Simulation summary

| Crystal | Symmetry | System | Functional | Remark | Result |
|---|---|---|---|---|---|
| A15 V3Sn | - | - | PBEsol+DMFT | - | largest lasting moment of a d shell in the paramagnet 0.393 μB; largest instantaneous moment of a d shell 1.961 μB |
| Si8P7N | Cm | - | HSE06 | doubtful: the cell and its end members may not have kept one structure | energy of mixing from SiN and SiP in the Pnnm structure 79.68 meV/atom |
| Sc4Te4Se | C2/m | - | SOGGA | - | density of states within about 0.4 eV of the Fermi level 0.465 states/eV per atom |
| NbMo3N4 | P3m1 | C substituting for N (site 4 of 8), 4.17% C | r2SCAN | - | lattice constant a 2.874 Å; lattice constant c 22.88 Å; mean distance from the doped site to its 6 nearest neighbours 2.210 Å; change in volume per atom 0.336 % |